r2SCAN meta-GGA predicts that ScAlSi2O7 [#5] (on the lattice of LuAlSi2O7) has a static dielectric constant ε0 of 13.2.
PET-OMat-S (machine-learned potential) gives Al8As3N5 [I-4m2] an E_form of -0.68 eV per atom.
r2SCAN meta-GGA gives CsAgAsCl6 [#5] (+0.5% uniaxial strain along [001]) a lowest Γ-point phonon frequency excluding acoustic modes (imaginary reported as negative) of 24.13 1/cm.
PET-MAD-S 1.6+D3(BJ) (machine-learned potential) predicts that double perovskite strontium aluminum niobate (+4.5% uniaxial strain along [111]) has an energy relative to the unstrained structure of 20.81 meV atom⁻¹ and a uniaxial stress (tension positive) of 12.48 GPa.